Simulation summary

According to LDA, a 2D sheet of PtS₂ (two layers, parallel, S over Pt) has an ionization potential of 6.1 eV.
At the HSE06@PBE level, a 2D sheet of WSSe (two layers, turned 180°, Se over S) (remark: doubtful) shows an ionization potential of 6.0 eV.
According to HSEsol, a 2D sheet of PbI₂ has an ionization potential of 7.0 eV.
At the PBEsol level, a 2D sheet of HgGeSe₂ (two layers, parallel, Se over Se) (remark: doubtful) shows an ionization potential of 5.5 eV.
At the optB88-vdW level, a 2D sheet of ordered InTe₀.₅Se₀.₅ (two layers, turned 180°, Se over In) (remark: doubtful) shows an ionization potential of 4.7 eV.
According to LDA, a 2D sheet of Bi₂Te₃ (two layers, parallel, Te over a deeper Te) has an ionization potential of 5.2 eV.
At the PBE+D3(BJ) level, a sheet of ZrS2 (two layers, turned 180°, S over S) shows an ionization potential of 6.4 eV.
According to PBE+D3(BJ), a 2D sheet of ordered GaSe₀.₅S₀.₅ (two layers, parallel, S over Ga) (remark: doubtful) has an ionization potential of 5.5 eV.
According to PBE+D3(BJ), a sheet of BiSbSeTe2 (two layers, parallel, Te over Se) (remark: doubtful) has an ionization potential of 4.9 eV.
At the rev-vdW-DF2 level, a sheet of MoTe2 (two layers, turned 180°, Te over Mo) shows an ionization potential of 5.1 eV.
At the r2SCAN level, a 2D sheet of PbSe (two layers, turned 180°, Pb over a hollow) (remark: doubtful) shows an ionization potential of 6.3 eV.
According to PBE+D3, a 2D sheet of BiSbSTe₂ (two layers, parallel, Te over Sb) (remark: doubtful) has an ionization potential of 5.0 eV.
At the HSEsol level, a 2D sheet of InSe (two layers, turned 180°, Se over Se) shows an ionization potential of 6.3 eV.
According to LAK, a 2D sheet of Bi₂Se₂Te (two layers, turned 180°, Se over Te) has an ionization potential of 5.7 eV.
At the LDA+SOC level, a sheet of GaS (two layers, turned 180°, S over Ga) shows an ionization potential of 6.1 eV.
At the HSE06 level, a 2D sheet of Sb₂Se₂Te (two layers, parallel, Se over Te) shows an ionization potential of 5.5 eV.
According to LDA, a 2D sheet of WS₂ (two layers, parallel, S over W) (remark: doubtful) has an ionization potential of 5.5 eV.
According to RPBE+D3, a sheet of Bi2Te2S (two layers, turned 180°, Te over Te) has an ionization potential of 5.2 eV.
At the r2SCAN level, a 2D sheet of InS (two layers, parallel, S over S) shows an ionization potential of 6.5 eV.
According to PBE+D3(BJ), a sheet of InGaSe2 (two layers, turned 180°, Se over Se) (remark: doubtful) has an ionization potential of 5.8 eV.
At the HSE06 level, a 2D sheet of WTe₂ (two layers, parallel, Te over Te) (remark: doubtful: the step to a band edge, which was taken from another method's bands, may not hold here) shows an ionization potential of 5.0 eV.
At the PBE0@PBE level, a sheet of HfSe2 (two layers, parallel, Se over Se) shows an ionization potential of 6.3 eV.
According to PBE+D3, a 2D sheet of BiSbSe₂Te (two layers, parallel, Se over Te) has an ionization potential of 5.3 eV.
According to r2SCAN, a sheet of ZrSSe (two layers, turned 180°, Se over S) (remark: doubtful) has an ionization potential of 5.9 eV.